Calculated properties

Be3Fe4Si3O12Se [P2] was studied in r²SCAN+U, where its shear modulus equals 46.6 GPa, its Young's modulus equals 125 GPa, its Poisson ratio equals 0.34, its density equals 3.56 g/cm³, its hydrostatic bulk modulus equals 127 GPa and its universal anisotropy index equals 0.18.
tetragonal NiSmB4 [I4/mmm, #139] was studied in DFT (r2SCAN), where its shear modulus equals 153 GPa, its Young's modulus equals 363 GPa, its Poisson ratio equals 0.19, its density equals 6.78 g/cm³, its hydrostatic bulk modulus equals 194 GPa and its universal anisotropy index equals 0.12.